crystal; symmetry; case; theory; remark; result; expt.
dicobalt boride; I4/mcm; (100) slab, 9.8 Å film; HSE; -; total magnetic moment per atom 0.99 μB per atom; -
Fe3Pt2Ni5; P4/mmm; -; DFT-LDA; -; "D(E) averaged from about 0.4 eV below to about 0.4 eV above EF 1.187 states/eV per atom; spin polarisation of the electronic states near the Fermi level -33.40 %; maximum site-projected spin moment 2.616 μB"; -
Zr2TiGeO8; P2; Si substituting for Ge, 1 in 4; HSE; -; "calculated maximum gap around the Fermi energy 4.532 eV; calculated energy gap between occupied and unoccupied states 4.532 eV"; -
Cd4HgSeTe4; Cm; -; PET-MAD-S 1.6 (machine-learned potential); -; V/N 34.0 A^3/atom; -
Fe2PtNi; R-3m; (10-10) surface, 5.3 Å film; GGA-PBEsol; -; surface energy per unit area 2.28 J/m^2; -
Ni6InSn; P4/mmm; neutral Ni vacancy (next to 8 Ni and 4 Sn), 32-atom cell; GGA-PBEsol; doubtful; net μ_spin per cell 2.043 μB; -
Rh2PdSi2; P4/mbm; (100) surface, 13.8 Å film; r²SCAN; -; D(E) averaged from about 0.2 eV below to about 0.2 eV above EF 0.467 states/eV per atom; -
GdNiAl; P-62m; (10-10) slab, 11.8 Å film; GGA-PBEsol; -; "D(E) averaged from about 0.2 eV below to about 0.2 eV above EF 0.884 states/eV per atom; spin polarisation of the electronic states near the Fermi level 2.64 %; maximum site-projected spin moment 7.025 μB"; -
ZnAlAsSe; R3m; Sb substituting for Se, 1 in 7; HSE; -; calculated energy gap between occupied and unoccupied states 0.000 eV; -
Ba2CoWO6; Fm-3m; substitutional chromium on the cobalt site, 1 in 4; r²SCAN; -; "a-axis lattice constant 8.080 angstrom; mean distance between the dopant and its 6 nearest neighbours 2.045 angstrom; per-atom volume change ΔV/V0 -0.337 %"; -
TiVC; R3m; (11-20) slab, 7.5 Å film; GGA-PBEsol; -; surface energy per unit area 3.33 J/m^2; -
TaSn2Se6; -; neutral selenium on the tin site in a sheet, 27-atom cell; HSE; -; E_vac − EF 5.18 eV; -
NbFeNi2; I4/mmm; V substituting for Nb, 1 in 9; r²SCAN; doubtful; "a-axis lattice constant 3.638 angstrom; lattice constant c 7.451 angstrom; mean distance between the dopant and its 12 nearest neighbours 2.551 angstrom; per-atom volume change ΔV/V0 -0.905 %"; -
Fe5Pt4Ni4; P-1; -; HSE; -; "D(E) averaged from about 0.4 eV below to about 0.4 eV above EF 0.346 states/eV per atom; spin polarisation of the electronic states near the Fermi level -37.44 %; maximum site-projected spin moment 3.440 μB"; -
MnPd3Al4; P4/mmm; (110) slab, 8.4 Å film; HSE12; -; total magnetic moment per atom 0.47 μB per atom; -
VNbO4; P2/c; (001) slab, 5.0 Å film; HSE; -; total magnetic moment per atom 0.33 μB per atom; -
ordered CdS0.8Te0.2; I-4m2; (100) slab, 8.5 Å film; r²SCAN; -; calculated energy gap 1.39 eV; CdS0.8Te0.2 (alloy): optical gap 2.0 eV (film, direct allowed transition, Tauc plot)
Mg2Cd3S5; R3m; -; r²SCAN; -; "a-axis lattice constant 4.095 angstrom; lattice constant c 50.13 angstrom"; -
HfZr5TiN7; Cm; -; HSEsol; -; D(E) averaged from about 0.4 eV below to about 0.4 eV above EF 0.295 states/eV per atom; -
zirconia; C2/m; neutral zirconium vacancy (site 2 of 2), 36-atom cell; HSE; -; calculated energy gap between occupied and unoccupied states 2.197 eV; -
Zr4V8W4C5N3; Fmm2; -; r²SCAN; -; average distance between C and its 6 nearest neighbours 2.197 angstrom; -
Cs2BiF6; Fm-3m; -; GGA-PBEsol; -; "isotropic Poisson ratio (VRH) 0.342; longitudinal sound velocity vl (polycrystalline) 1.890 km s⁻¹; polycrystalline shear wave velocity 0.926 km s⁻¹; Debye temperature (elastic) 109.8 K"; -
BaRh2Zn; R-3m; (10-10) surface, 7.7 Å film; GGA-PBEsol; -; calculated energy gap 0.00 eV; -
uranium antimonide; Pm-3m; (110) slab, 7.8 Å film; rVV10; -; "D(E) averaged from about 0.2 eV below to about 0.2 eV above EF 1.712 states/eV per atom; spin polarisation of the electronic states near the Fermi level 81.86 %; maximum site-projected spin moment 2.713 μB"; -